When the gas-phase oxidative addition IrCl3 + CH4 → IrH(CH3)Cl3 is calculated with ωB97M-V//ωB97X-D3(BJ) (remark: this method missed its lab check on activation energies; part of the path wasn't followed, so the barrier may be higher; strong spin-orbit coupling is left out), the enthalpy of activation at 298 K from the separated reactants, triplet pathway is 32.6 kJ/mol.
We ran ωB97M-V//ωB97X-D3(BJ) on the vapor-phase conversion of RhH(PF3)3 and N2O to RhH(O)(PF3)3 and N2 via oxygen transfer (remark: this method missed its lab check on activation energies; a far lower saddle may exist) and found that its enthalpy change from the isolated reactants to the transition state of step 1 of 2 on the S = 1 surface at 298 K is 186.2 kJ/mol.
We ran PBE0-D3(BJ)//ωB97X-D3(BJ) on the gas-phase oxidative addition Ir(Me-amd)(CO) + H2 → IrH2(Me-amd)(CO) (Me-amd: N,N'-dimethylacetamidinate) (remark: the same calculation in ωB97M-V missed its lab check on activation energies; a lower saddle may exist) and found that its TS enthalpy at 298 K relative to separated reactants (singlet pathway, step 2 of 2) is -125.0 kJ/mol.
When the gas-phase ligand exchange Rh(C2H4)2(acac) + AlCl3 → Rh(C2H4)2Cl + Al(acac)Cl2 (acac: acetylacetonate) is calculated with PBE0-D3(BJ)//ωB97X-D3(BJ) (remark: not checked against measurements), the TS enthalpy at 298 K relative to separated reactants (singlet pathway, step 2 of 2) is -138.4 kJ/mol.
When gas-phase ligand exchange between Rh(CH2CHCH2)(CO)2 and GeH4 to form RhH(CO)2 and GeH3CH2CHCH2 is calculated with r2SCAN-D4//ωB97X-D3(BJ) (remark: not checked against measurements), the TS enthalpy at 298 K relative to separated reactants (singlet pathway, step 1 of 2) is 1.3 kJ/mol.
We ran PBE0-D3(BJ)//ωB97X-D3(BJ) on the gas-phase ligand exchange IrHF5 + AlH3 → IrH2F4 + AlH2F (remark: not checked against measurements; strong spin-orbit coupling is left out) and found that its transition-state enthalpy at 298 K relative to the separated reactants, quartet path, step 1 of 2 is -271.7 kJ/mol.
When the gas-phase ligand exchange IrCl(CO)3 + SiH(CH3)3 → IrH(CO)3 + SiCl(CH3)3 is calculated with ωB97M-V//ωB97X-D3(BJ) (remark: not checked against measurements), the TS enthalpy at 298 K relative to separated reactants (singlet pathway, step 2 of 2) is 25.5 kJ/mol.
We ran CCSD(T)//ωB97X-D3(BJ) on the gas-phase reaction of MoCl4 with GeH4 giving the oxidative-addition product MoH(GeH3)Cl4 (remark: the same calculation in ωB97M-V missed its lab check on activation energies; part of the path wasn't followed, so the barrier may be higher; its basis overbinds saddles with such heavy atoms, so the barrier is probably too low) and found that its singlet TS enthalpy at 298 K with respect to the isolated reactants is 107.4 kJ/mol.
We ran PW6B95-D3(BJ)//ωB97X-D3(BJ) on gas-phase ligand exchange between Co(CH2CHCH2)(CO)3 and Al(C2H5)3 to form Co(C2H5)(CO)3 and Al(CH2CHCH2)(C2H5)2 (remark: not checked against measurements; a lower saddle may exist) and found that its TS enthalpy at 298 K relative to separated reactants (singlet pathway, step 1 of 2) is 41.8 kJ/mol.
When the gas-phase protolysis Ru(dmpd)2 + HI → Ru(dmpd)I + Hdmpd (Hdmpd: 2,4-dimethyl-1,3-pentadiene, dmpd: 2,4-dimethylpentadienyl) is calculated with ωB97M-V//ωB97X-D3(BJ) (remark: this method missed its lab check on activation energies), the TS enthalpy at 298 K relative to separated reactants (singlet pathway, step 2 of 2) is 9.8 kJ/mol.
We ran ωB97M-V//ωB97X-D3(BJ) on the gas-phase ligand exchange Rh(EtCp)(CO)2 + AlCl3 → RhCl(CO)2 + Al(EtCp)Cl2 (remark: not checked against measurements) and found that its TS enthalpy at 298 K relative to separated reactants (singlet pathway, step 2 of 2) is -0.5 kJ/mol.
We ran ωB97M-V//ωB97X-D3(BJ) on the gas-phase protolysis SiH(N(CH3)2)3 + HI → SiHI(N(CH3)2)2 + HN(CH3)2 (remark: this method missed its lab check on activation energies) and found that its TS enthalpy at 298 K relative to separated reactants (singlet pathway, step 2 of 2) is -16.2 kJ/mol.
When the gas-phase reaction of Ru(CH2CHCH2)2 with N2H4 giving the oxidative-addition product Ru(CH2CHCH2)2(NH2)2 is calculated with r2SCAN-D4//ωB97X-D3(BJ) (remark: the same calculation in ωB97M-V missed its lab check on activation energies; spin-contaminated), the TS enthalpy at 298 K relative to separated reactants (singlet pathway, step 2 of 2) is -23.6 kJ/mol.
We ran r2SCAN-D4//ωB97X-D3(BJ) on the gas-phase reaction CoCp2 + Si(OCH3)(OSiH3)3 → Co(CH3O)Cp + Si(OSiH3)3(cyclo[CHCHCHCHCH]) (second reactant: a molecular model of a methoxy group; surface modeled: silica) (remark: not checked against measurements; another of the model's groups binds in the highest saddle, which may lie too low; spin-contaminated) and found that its relative enthalpy of the transition state at 298 K, doublet path, step 2/2, versus separated reactants is 204.8 kJ/mol.
We ran PBE0-D3(BJ)//ωB97X-D3(BJ) on the gas-phase ligand exchange Rh(EtCp)(CO)2 + Al(CH3)3 → Rh(CH3)(CO)2 + Al(EtCp)(CH3)2 (remark: not checked against measurements; one step's saddle wasn't found in DFT) and found that its TS enthalpy at 298 K relative to separated reactants (singlet pathway, step 1 of 2) is 79.5 kJ/mol.
We ran PW6B95-D3(BJ)//ωB97X-D3(BJ) on the gas-phase ligand exchange Co(acac)2 + SiH2I2 → Co(acac)I + SiH2IOC(CH3)(CHC(CH3)(O)) (acac: acetylacetonate) (remark: not checked against measurements) and found that its transition-state enthalpy at 298 K relative to the separated reactants, quartet path, step 1 of 2 is -1.6 kJ/mol.
We ran PW6B95-D3(BJ)//ωB97X-D3(BJ) on the gas-phase ligand exchange Ir(acac)(cod) + Al(CH3)3 → Ir(CH3)(cod) + Al(acac)(CH3)2 (acac: acetylacetonate, cod: 1,5-cyclooctadiene) (remark: not checked against measurements; a lower saddle may exist) and found that its TS enthalpy at 298 K relative to separated reactants (singlet pathway, step 2 of 2) is -100.9 kJ/mol.
When the gas-phase ligand exchange Co(acac)2 + BCl3 → Co(acac)Cl + BCl2OC(CH3)(CHC(CH3)(O)) (acac: acetylacetonate) is calculated with PBE0-D3(BJ)//ωB97X-D3(BJ) (remark: not checked against measurements), the transition-state enthalpy at 298 K relative to the separated reactants, quartet path, step 2 of 2 is -28.9 kJ/mol.
When gas-phase ligand exchange between WO2Cl2 and AlH(CH3)2 to form WH(O)2Cl and Al(CH3)2Cl is calculated with r2SCAN-D4//ωB97X-D3(BJ) (remark: not checked against measurements), the TS enthalpy at 298 K relative to separated reactants (singlet pathway, step 2 of 2) is -71.2 kJ/mol.
We ran ωB97M-V//ωB97X-D3(BJ) on gas-phase ligand exchange between ZrCl4 and SiF4 to form ZrCl3F and SiClF3 (remark: not checked against measurements; part of the path wasn't followed, so the barrier may be higher) and found that its singlet TS enthalpy at 298 K with respect to the isolated reactants is 61.6 kJ/mol.
When the gas-phase reaction Rh(acac)(cod) + SiH2Cl2 = Rh(SiHCl2)(cod) + acacH (Hacac: acetylacetone (enol), acac: acetylacetonate, cod: 1,5-cyclooctadiene) is calculated with ωB97M-V//ωB97X-D3(BJ) (remark: not checked against measurements), the TS enthalpy at 298 K relative to separated reactants (singlet pathway, step 2 of 2) is 69.4 kJ/mol.
When gas-phase ligand exchange between Ti(CH3)2Cl2 and Al(CH3)3 to form Ti(CH3)3Cl and Al(CH3)2Cl is calculated with PBE0-D3(BJ)//ωB97X-D3(BJ) (remark: not checked against measurements; a lower saddle may exist), the TS enthalpy at 298 K relative to separated reactants (singlet pathway, step 1 of 2) is -28.9 kJ/mol.
When the gas-phase insertion pathway from B(CH3)3 + GeH2 to CH3B(CH3)GeH2CH3 is calculated with PBE0-D3(BJ)//ωB97X-D3(BJ) (remark: the same calculation in ωB97M-V missed its lab check on activation energies), the TS enthalpy at 298 K relative to separated reactants (singlet pathway, step 2 of 2) is -70.8 kJ/mol.
We ran ωB97M-V//ωB97X-D3(BJ) on the gas-phase ligand exchange Rh(acac)(cod) + Al(CH3)2Cl → Rh(cod)Cl + Al(acac)(CH3)2 (acac: acetylacetonate, cod: 1,5-cyclooctadiene) (remark: not checked against measurements) and found that its TS enthalpy at 298 K relative to separated reactants (singlet pathway, step 2 of 2) is -80.6 kJ/mol.
We ran PW6B95-D3(BJ)//ωB97X-D3(BJ) on the gas-phase ligand exchange Ni(CH2CHCH2)Cp + SiF4 → NiCpF + SiF3CH2CHCH2 (remark: not checked against measurements; spin-contaminated) and found that its TS enthalpy at 298 K relative to separated reactants (singlet pathway, step 1 of 2) is 112.8 kJ/mol.
We ran PBE0-D3(BJ)//ωB97X-D3(BJ) on the gas-phase ligand exchange MoCp2Cl2 + AlCl3 → MoCpCl3 + AlCpCl2 (remark: not checked against measurements; one step's saddle wasn't found in DFT) and found that its enthalpy change from the isolated reactants to the transition state of step 1 of 2 on the S = 1 surface at 298 K is 36.8 kJ/mol.
When the gas-phase protolysis Ru(CH3)Cp(CO)2 + HBr → RuCpBr(CO)2 + CH4 is calculated with PBE0-D3(BJ)//ωB97X-D3(BJ) (remark: the same calculation in ωB97M-V missed its lab check on activation energies), the TS enthalpy at 298 K relative to separated reactants (singlet pathway, step 1 of 2) is 61.0 kJ/mol.
We ran ωB97M-V//ωB97X-D3(BJ) on the gas-phase reaction of W(CO)5 with HBr giving the oxidative-addition product WHBr(CO)5 (remark: this method missed its lab check on activation energies; part of the path wasn't followed, so the barrier may be higher) and found that its TS enthalpy at 298 K relative to separated reactants (singlet pathway, step 2 of 2) is -58.0 kJ/mol.
When the gas-phase ligand exchange WBr5 + TiCl4 → WBr4Cl + TiBrCl3 is calculated with ωB97M-V//ωB97X-D3(BJ) (remark: not checked against measurements; strong spin-orbit coupling is left out), the relative enthalpy of the transition state at 298 K, doublet path, step 2/2, versus separated reactants is -15.8 kJ/mol.
We ran ωB97M-V//ωB97X-D3(BJ) on the gas-phase ligand exchange Sc(Me-amd)3 + BH3 → ScH(Me-amd)2 + BH2N(C(CH3)(NCH3))(CH3) (Me-amd: N,N'-dimethylacetamidinate) (remark: not checked against measurements; a lower saddle may exist) and found that its TS enthalpy at 298 K relative to separated reactants (singlet pathway, step 2 of 2) is -6.4 kJ/mol.
We ran r2SCAN-D4//ωB97X-D3(BJ) on the gas-phase ligand exchange Pt(acac)2 + BCl3 → Pt(acac)Cl + BCl2OC(CH3)(CHC(CH3)(O)) (acac: acetylacetonate) (remark: not checked against measurements) and found that its TS enthalpy at 298 K relative to separated reactants (singlet pathway, step 1 of 2) is 36.9 kJ/mol.